Task: estimate the optB86b-vdW on r2SCAN geometries result for Ti on Mo's site in Mo2C (Pbcn) (remark: not checked against measurements).
Answer: dissolution energy of Ti with elemental bulk Ti and Mo as reference states -1.37 eV

Q: What does RPBE on r2SCAN geometries give for Be replacing Mo (BeMo) in MoP (P6̄m2, hexagonal) (chemical potentials bounded by the elemental phases or spontaneous vacancy formation, competing compounds not considered) (remark: not checked against measurements)?
A: The solution energy of Be under Mo-rich conditions, relative to bulk Be is 2.55 eV and the solution energy of Be under P-rich conditions, relative to bulk Be is 1.29 eV.

Q: What does r2SCAN give for an Pd atom dissolved interstitially in amorphous WSi₂ (atom relaxed after insertion at the largest voids, unweighted mean over sites) (remark: not checked against measurements; a learned potential made the glass)?
A: The solution energy with bulk palladium as the reference state is -0.98 eV.

Task: estimate the optB86b-vdW on r2SCAN geometries result for Ir replacing Ti (IrTi) in TiC (Fm3̄m, cubic) (remark: not checked against measurements).
Answer: dissolution energy of Ir with elemental bulk Ir and Ti as reference states 3.68 eV